CrB-type nickel monoboride, at a pressure of 12 GPa; DFT (PBEsol); theoretical band gap: 0.00 eV; vs experiment: NiB (Cmcm) at ambient pressure: band gap = 0 eV (metallic, no gap)